{"compound": "Zn2BiSbN4", "space_group": "I-4m2", "method": "r2SCAN", "density of states within about 0.4 eV of the Fermi level [states/eV per atom]": 0.168}